First-principles data

DD-RSH-CAM predicts that orthorhombic Ba$_{3}$Bi$_{2}$Li$_{2}$NaSb (#38) has a calculated band gap of 1.1 eV.
HSE06 predicts that the (11$\bar{2}$0) face of hexagonal Cu$_{2}$Nb (#191) (film 10.6 angstroms in thickness) (remark: doubtful: it includes the strain energy of another functional's geometry) has a surface energy σ of 2.3 J/m^2.
HSE06 gives P replacing N ($\mathrm{P_{N}}$) (site 1 of 4) in monoclinic ordered In$_{0.25}$Al$_{0.75}$N (#4) (1 of 16 replaced) a calculated largest gap near E$_{F}$ of 3.274 eV and a calculated energy of the lowest unoccupied state relative to the highest occupied state of 3.274 eV.
HSE06 gives the (110) face of orthorhombic In$_{2}$SrY$_{3}$ (#26) (film 4.7 angstroms in thickness) a DOS near E$_{F}$ (about ±0.2 eV) of 0.826 states/eV per atom.
HSE06 predicts that neutral antisite Ce on the Ni sublattice ($\mathrm{Ce_{Ni}}$) in tetragonal CeNi$_{2}$Si$_{2}$ (#139) (25 atoms/cell) has a DOS near E$_{F}$ (about ±0.4 eV) of 0.529 states/eV per atom.
PBEsol predicts that a neutral Ga-on-As antisite (site 3 of 4) in Ga6AlAs7 (Imm2) (28-atom cell, from the pure elements) has a defect formation enthalpy ΔH$_{f}$ of 2.0 eV.
PBEsol gives the (010) face of triclinic CuNbO$_{3}$ (#2) (film 18.0 angstroms in thickness) an electron affinity χ of 4.3 eV.
HSE06 predicts that Ca2SrFeO6 (I4/m) (remark: doubtful: the run may have ended in a false, metastable or unconverged electronic or spin state) has a max. atomic spin moment m$_{s}$ of 2.928 Bohr magnetons.
r²SCAN predicts that Sn replacing Ga ($\mathrm{Sn_{Ga}}$) (14-fold site) in tetragonal Ga$_{8}$Pd$_{4}$Y (#139) (3.12% Sn substitution) has a length of lattice vector a of 8.758 Å, a unit-cell edge length c of 5.551 Å, an average distance from the impurity site to the 14 nearest atoms of 3.034 Å and an atomic volume change ΔΩ/Ω$_{0}$ of 0.863 %.
SevenNet-0+D3(BJ) (machine-learned potential) gives neutral antisite Mg on the Ga sublattice ($\mathrm{Mg_{Ga}}$) in orthorhombic ordered Mg$_{0.5}$Zn$_{0.5}$GaAlO$_{4}$ (#44) (28-atom simulation cell, with respect to the elemental phases) a defect formation enthalpy ΔH$_{f}$ of -0.2 eV.
r²SCAN predicts that Ni replacing Al ($\mathrm{Ni_{Al}}$) (next to 9 Al and 3 Mo) in rhombohedral Al$_{5}$Mo (#167) (1 of 40 replaced) has a length of lattice vector a of 4.906 Å, a unit-cell edge length c of 26.02 Å, an average distance from the impurity site to the 12 nearest atoms of 2.722 Å and an atomic volume change ΔΩ/Ω$_{0}$ of -0.596 %.
LDA gives the (111) face of cubic PdZn$_{3}$ (#221) (film 6.6 angstroms in thickness) (remark: doubtful: it includes the strain energy of another functional's geometry) a surface energy σ of 1.3 J/m^2.
BEEF-vdW gives the (110) face of monoclinic Ag$_{7}$In$_{3}$ (#12) (film 8.1 angstroms in thickness) (remark: doubtful: it includes the strain energy of another functional's geometry) a surface energy σ of 0.7 J/m^2.
TM predicts that Gd substituting for Sr in cubic SrTiO3 (Pm-3m) (1 in 8) has a calculated energy of the lowest unoccupied state relative to the highest occupied state of 0.000 eV.
PBEsol+DMFT predicts that hexagonal C$_{2}$Cr$_{4}$PZn (#187) has a largest local d moment surviving at long times in the paramagnet of 0.387 Bohr magnetons and a max. instantaneous d moment of 1.966 Bohr magnetons.
HSE06 predicts that the (10$\bar{1}$0) face of hexagonal CuMgSb (#186) (film 15.0 angstroms in thickness) has a work function φ of 4.4 eV.
PET-OMAD-S+D3(BJ) (machine-learned potential) predicts that monoclinic Hf$_{2}$Se$_{6}$Zr (#12) has a volume of 23 Å3/atom.
PBEsol+DMFT gives Mn substituting for Cu in AgCu2PS4 (Pmn21) (1 in 8) a largest local d moment surviving at long times in the paramagnet of 4.634 Bohr magnetons and a max. instantaneous d moment of 4.677 Bohr magnetons.
N12 predicts that a neutral P vacancy ($\mathrm{V_{P}}$) (8-fold site) in monoclinic ordered Rb$_{1.5}$K$_{0.5}$CuP (#6) (32 atoms/cell) (remark: doubtful) has a net spin magnetic moment per cell of 0.217 Bohr magnetons and a max. atomic spin moment m$_{s}$ of 0.008 Bohr magnetons.
HSE06 gives the (010) surface of RhSbO4 (P21/c) (9.2 Å film) a calculated band gap of 2.2 eV.
r2SCAN0 predicts that Hg replacing Al ($\mathrm{Hg_{Al}}$) in cubic AlCY$_{3}$ (#221) (1 of 8 replaced) has a max. atomic spin moment m$_{s}$ of 0.158 Bohr magnetons.
SCAN+rVV10 gives a neutral Mg vacancy in Mg2RuGa3 (R-3m) (24-atom cell, from the pure elements) a defect formation enthalpy ΔH$_{f}$ of 1.6 eV.
r²SCAN predicts that orthorhombic Ag$_{2}$Pd$_{3}$Sn (#65) has a volume of 17 Å3/atom.
BLYP gives a neutral Ge vacancy ($\mathrm{V_{Ge}}$) in monoclinic Ag$_{4}$Ge$_{2}$Sr (#10) (28-atom simulation cell, with respect to the elemental phases) (remark: doubtful: it includes the strain energy of another functional's geometry) a defect formation enthalpy ΔH$_{f}$ of 0.2 eV.
HSE06 predicts that orthorhombic NbO$_{8}$Sc$_{2}$V (#38) has an optical transition energy (median) of 9.264 eV and a ΔE$_{mix}$ vs. Cmcm ScVO$_{4}$ and Cmcm ScNbO$_{4}$ of 7.371 meV atom⁻¹.
OFR2 gives a neutral H vacancy ($\mathrm{V_{H}}$) in orthorhombic AsF$_{6}$H$_{2}$LiO (#74) (44 atoms/cell) (remark: doubtful: differences from other cells or methods may come from unequal k-meshes, smearings or other settings) a max. atomic spin moment m$_{s}$ of 0.773 Bohr magnetons.
MVS gives a (101)-oriented film of Au$_{2}$SiTe$_{4}$ (thickness t ≈ 10 Å (ordered-cell indices)) a DOS near E$_{F}$ (about ±0.2 eV) of 0.592 states/eV per atom.
HSE06 gives neutral antisite Pb on the Se sublattice ($\mathrm{Pb_{Se}}$) (site 3 of 3) in orthorhombic Pb$_{3}$Se$_{4}$Sn (#31) (32 atoms/cell) a calculated energy of the lowest unoccupied state relative to the highest occupied state of 0.000 eV.
PET-MAD-S 1.6 (machine-learned potential) gives the (11$\bar{2}$0) face of rhombohedral ordered Mg$_{0.2}$Cd$_{0.8}$S$_{0.6}$Se$_{0.4}$ (#160) (film 4.2 angstroms in thickness) a surface energy σ of 0.4 J/m^2.
HSE06 predicts that C substituting for N (site 1 of 2) in HfNb4MoN6 (R3) (1 in 24) has a DOS near E$_{F}$ (about ±0.4 eV) of 0.169 states/eV per atom.
r²SCAN gives Ca substituting for Sc in 2H-ScCuO2 (P63/mmc) (1 in 8) a ΔE$_{sub}$ of 3.0 eV.
SevenNet-l3i5 (machine-learned potential) gives MnFe2Co (P-6m2) a lowest optical phonon frequency at Γ (imaginary shown as negative) of -93.10 cm-1.